Calculations on Mg2La3ScZr2O2 (Fmmm) with DFT-PBEsol yield a formation energy of -1.13 eV/atom. Calculations on Mn6Mo2W (Fmmm) with DFT-PBEsol yield a formation energy of 0.14 eV/atom. With vdW-DF3-opt2, we obtain for ordered Cd0.5Zn0.5S0.75Se0.25 (Amm2) (remark: doubtful: it includes the strain energy of another functional's geometry) a formation energy of -0.76 eV/atom. With DFT-PBEsol, we obtain for PbHg7SSe7 (P3m1) a formation energy of -0.20 eV/atom. With optB88-vdW, we obtain for Zr6C2B (P-31m) a formation energy of -0.55 eV/atom. With DFT (r2SCAN), we obtain for Ag2B2SeTe3 (C2) a formation energy of 0.08 eV/atom. Calculations on MoPt2Ag (P4/mmm) with AM05 (remark: doubtful: it includes the strain energy of another functional's geometry) yield a formation energy of -0.23 eV/atom. With DFT (r2SCAN), we obtain for MgTaN2 (R-3m) a formation energy of -1.27 eV/atom. With DFT-PBEsol, we obtain for Ti3TaNb2W3Al3 (Imm2) a formation energy of -0.18 eV/atom. With hybrid DFT (HSE06), we obtain for LaInGe (C2/m) (remark: doubtful: it includes the strain energy of another functional's geometry) a formation energy of -0.68 eV/atom. With DFT (r2SCAN), we obtain for HfTa3P2 (I4mm) a formation energy of -0.72 eV/atom. With hybrid DFT (HSE06), we obtain for CaAg2S2 (P-3m1) a formation energy of -0.99 eV/atom. Calculations on zinc orthostannate (Pbam) with r2SCAN+rVV10 yield a formation energy of -1.76 eV/atom. Calculations on lithium metaaluminate (R-3m) with AM05 (remark: doubtful: it includes the strain energy of another functional's geometry) yield a formation energy of -2.53 eV/atom. In experiments on LiAlO2 (γ, P41212), the formation enthalpy is -1188.7 kJ/mol, or -3.0799 eV/atom (298.15 K, solution calorimetry). Calculations on silver antimonate (C2/m) with SevenNet-0 (machine-learned potential) yield a formation energy of -1.05 eV/atom. With SCAN+rVV10, we obtain for AgSbS (Pnma) (remark: doubtful: it includes the strain energy of another functional's geometry) a formation energy of -0.11 eV/atom. With MACE-MPA-0 (machine-learned potential), we obtain for Cs2K2AuCl3 (P4/mmm) a formation energy of -1.59 eV/atom. With DFT (r2SCAN), we obtain for TaMoNiAl (F-43m) a formation energy of -0.18 eV/atom. Calculations on normal spinel magnesium orthotitanate with SCAN+rVV10 yield a formation energy of -3.30 eV/atom. In the lab, Mg2TiO4 (Fd-3m) shows a formation enthalpy of -2164 kJ/mol (298 K). With AM05, we obtain for BeAl2SiAs4 (I-42m) (remark: doubtful: it includes the strain energy of another functional's geometry) a formation energy of -0.27 eV/atom. With MS0, we obtain for AcOH (R-3m) a formation energy of -2.33 eV/atom. With WC, we obtain for Sr2SiF8 (C2/m) a formation energy of -3.59 eV/atom. Calculations on CrTiSi2C4 (P3m1) with BLYP yield a formation energy of -0.10 eV/atom. Calculations on InGaAs2O8 (Immm) with DFT (r2SCAN) yield a formation energy of -1.51 eV/atom. With r2SCAN+rVV10, we obtain for Sn3SSe2 (C2/c) a formation energy of -0.45 eV/atom. Calculations on MgSc2In (Fm-3m) with TPSS yield a formation energy of -0.31 eV/atom. With vdW-DF3-opt1, we obtain for Cd2SrBr6 (P-62m) a formation energy of -1.40 eV/atom. With PET-OMAD-S (machine-learned potential), we obtain for VCuAl (I4mm) a formation energy of -0.13 eV/atom. With vdW-DF2, we obtain for Hf3Sn2SSe9 (P3m1) a formation energy of -0.94 eV/atom. Calculations on ordered Sn0.25Ge0.75O2 (Cmmm) with DFT-PBEsol yield a formation energy of -1.72 eV/atom. With DFT (r2SCAN), we obtain for Lu3NbN4 (Cmmm) a formation energy of -1.85 eV/atom. With vdW-DF2, we obtain for Na2CuSnCl6 (R3) a formation energy of -1.43 eV/atom.